According to r2SCAN0, Al5P3AsSb in R3m has a calculated direct band gap of 2.348 eV.
According to PBEsol, Sr3S2Te in P-3m1 has a formation enthalpy of -2.02 eV/atom.
According to r2SCAN+D3(BJ), Sr4AsBiO in I4mm has a me* of 0.26 m₀.
At the HISS level, stannite Cu2ZnGeTe4 (uniaxial strain ε = -0.75% along [100]) shows a cell volume per atom of 27.1 Å³/atom.